formula  space group  theory  result
NaSbBr2F4  P4_2/m, tetragonal  DFT (r2SCAN)  Vzz at the F nucleus 15.2 ×10²¹ V/m²; F quadrupolar asymmetry parameter ηQ 0.02
LaPb2TlBr8  P2/m, monoclinic  r²SCAN+rVV10  La 5d PDOS per atom integrated over occupied states 1.6; La 4f PDOS per atom integrated over occupied states 0.2; lanthanum 4f band centre (filled states only, valence band top at zero) -1.51 eV; Br 4p PDOS per atom integrated over occupied states 5.4; bromine 4p band centre (filled states only, valence band top at zero) -1.88 eV
NiBaSb2  Cmcm, orthorhombic  r²SCAN+rVV10  Re εr at 633 nm wavelength -2.2; imaginary part of the dielectric constant at a wavelength of 633 nm 13
Sn5Y6  Ibam, orthorhombic  DFT (r2SCAN)  Y 4d PDOS per atom integrated over occupied states 2.0; band center ε_4d − EF of occupied Y states -1.72 eV; Sn 5s PDOS per atom integrated over occupied states 1.4; band center ε_5s − EF of occupied Sn states -7.13 eV; Sn 5p PDOS per atom integrated over occupied states 3.1; band center ε_5p − EF of occupied Sn states -1.81 eV
Mo2Eu2O7  R-3m, rhombohedral  r²SCAN+U  mean atoms-in-molecules (AIM) charge on Eu 2.00 e; mean atoms-in-molecules (AIM) charge on Mo 2.47 e; mean atoms-in-molecules (AIM) charge on O -1.28 e
MnMg2LiO4  I-4m2, tetragonal  r²SCAN+U  formation enthalpy -2.58 eV atom⁻¹
CrMgF6  R-3, rhombohedral  r²SCAN+U  VBM offset between the two spin channels 1.57 eV; opposite-spin conduction band edge above the CBM 1.59 eV
PtRuMnHf  F-43m, cubic  DFT (r2SCAN)  reflectivity for light of wavelength 450 nm 46 %; reflectivity for light of wavelength 550 nm 49 %; reflectivity for light of wavelength 633 nm 48 %; reflectivity for light of wavelength 650 nm 49 %
GaMg3Ca  P2_1/m, monoclinic  DFT (r2SCAN)  ρλ along the worst axis 23.7 ×10⁻¹⁶ Ω m²
NiHf6Ge2  P-62m, hexagonal  DFT (r2SCAN)  volume-specific absorption cross-section σ_abs/V of a small sphere in H₂O (400–700 nm) 15 μm²/μm³; volume-specific absorption cross-section σ_abs/V of a small sphere in H₂O (700–1350 nm) 5.3 μm²/μm³
AlAuEu  Pnma, orthorhombic  DFT (r2SCAN)  Eu-5d N(EF) per eV per Eu atom 0.44; Eu-4f N(EF) per eV per Eu atom 0.57; Au-5d N(EF) per eV per Au atom 0.059; Al-3p N(EF) per eV per Al atom 0.46
gallium antimonate  Cmmm, orthorhombic  DFT (r2SCAN)  mean atoms-in-molecules (AIM) charge on Ga 2.07 e; mean atoms-in-molecules (AIM) charge on Sb 3.10 e; mean atoms-in-molecules (AIM) charge on O -1.29 e